ordered Hg0.5Zn0.5S0.75Se0.25 (R3m); r2SCAN meta-GGA; average volume per atom: 24 Å³ per atom
Al3Ga2InSb6 (R3); MS1; reciprocal of the direction-averaged inverse hole effective mass: 0.107 m_0